DFT results

Compound & Space group & System & Functional & Result \\
\hline
Al$_2$RuPd & Fm-3m & - & r²SCAN & mass density 8.022 g/cc; mean nearest-neighbor separation 2.600 angstrom; lattice parameter a 6.004 angstrom; mean Al-site bond distance (CN = 8) 2.600 angstrom \\
Ca$_2$Pd$_2$CoNiP$_4$ & C222 & - & r²SCAN & mass density 5.747 g/cc; mean nearest-neighbor separation 2.458 angstrom; lattice parameter a 5.674 angstrom; b lattice parameter 9.583 angstrom; lattice constant c 5.682 angstrom; mean separation ⟨d⟩ between nickel and its 4 closest neighbors 2.388 angstrom \\
LaSc$_3$GaN$_5$ & R3m & - & r²SCAN & mass density 5.626 g/cc; mean nearest-neighbor separation 2.268 angstrom; lattice parameter a 3.260 angstrom; lattice constant c 39.79 angstrom; mean La-site bond distance (CN = 6) 2.500 angstrom \\
ordered Ge$_{0.25}$Si$_{0.75}$ & C2/m & - & r²SCAN & mass density 3.141 g/cc; mean nearest-neighbor separation 2.363 angstrom; lattice parameter a 12.88 angstrom; b lattice parameter 3.887 angstrom; lattice constant c 6.727 angstrom; conventional unit cell angle β 100.0 degrees \\
LaLuH4 & P4/mmm & 1 + 1 superlattice & r²SCAN & mass density 6.982 g/cc; mean nearest-neighbor separation 2.237 angstrom; lattice parameter a 3.705 angstrom; lattice constant c 5.510 angstrom; mean separation ⟨d⟩ between lanthanum and its 8 closest neighbors 2.428 angstrom; mean separation ⟨d⟩ between lutetium and its 8 closest neighbors 2.199 angstrom \\
MgSn$_2$S$_3$ & Immm & - & HSE06 & mass density 4.410 g/cc; mean nearest-neighbor separation 2.709 angstrom; lattice parameter a 3.915 angstrom; b lattice parameter 5.693 angstrom; lattice constant c 12.09 angstrom; mean Sn-site bond distance (CN = 6) 2.892 angstrom \\
Au$_5$Pt$_3$ & P4/mmm & - & r²SCAN & mass density 19.64 g/cc; mean nearest-neighbor separation 2.850 angstrom; lattice parameter a 2.851 angstrom; lattice constant c 16.33 angstrom; mean Au-site bond distance (CN = 12) 2.871 angstrom \\
WTaNbRu3 & P4mm & - & r²SCAN & mass density 13.52 g/cc; mean nearest-neighbor separation 2.673 angstrom; lattice parameter a 2.990 angstrom; lattice constant c 10.45 angstrom; mean W-site bond distance (CN = 8) 2.690 angstrom \\
KAgCdS$_2$ & P2/c & - & r²SCAN & mass density 4.056 g/cc; mean nearest-neighbor separation 2.575 angstrom; lattice parameter a 7.142 angstrom; b lattice parameter 5.519 angstrom; lattice constant c 6.937 angstrom; conventional unit cell angle β 104.4 degrees \\
GeS$_3$TeZr & P3m1 & - & r2SCAN+rVV10 & mass density 4.632 g/cc; mean nearest-neighbor separation 2.555 angstrom; lattice parameter a 3.609 angstrom; lattice constant c 12.32 angstrom; mean Ge-site bond distance (CN = 6) 2.474 angstrom \\
ScTiNbAu & P4mm & - & r²SCAN & mass density 8.665 g/cc; mean nearest-neighbor separation 2.823 angstrom; lattice parameter a 3.343 angstrom; lattice constant c 6.563 angstrom; mean Sc-site bond distance (CN = 14) 3.100 angstrom \\
chalcopyrite MgSnAs$_2$ & - & - & r²SCAN & mass density 4.396 g/cc; mean nearest-neighbor separation 2.619 angstrom; lattice parameter a 6.092 angstrom; lattice constant c 11.92 angstrom; mean separation ⟨d⟩ between magnesium and its 4 closest neighbors 2.620 angstrom \\